Calculated properties

transition-state theory on HSE06-D3(BJ)//r2SCAN+rVV10 run on amorphous HfO2 with 6.7 OH per nm², reaction O-[C3H9Si]* + HfCpCl3 → O-Hf(C5H5)Cl2* + [C3H9Si]Cl (HfCpCl3 = trichloro(cyclopentadienyl)hafnium) at a full inhibitor layer of (dimethylamino)trimethylsilane (bound by SiMe3(NMe2) + H* → SiC3H9* + C2H7N; 2.5 per nm²), 1.19 nm² cell, gas at 10 Pa (remark: not checked against measurements; one patch of a glass that a learned potential made; with estimated vibrations) finished: log10 of the rate constant of the reaction from the adsorbed state in s⁻¹ (250 °C) = -12.0